Simulation summary

r2SCAN predicts that an ordered substitutional alloy with Ca occupying 1/16 of the W sites in W (space group Im-3m, cubic) (neutral W15Ca cell of symmetry Pm-3m, in tension along [100], other stresses relaxed) has a transverse strain (along [010], at 15% tensile strain) of -4.3 % and a transverse strain (along [010], at 17.5% tensile strain) of -5.1 %.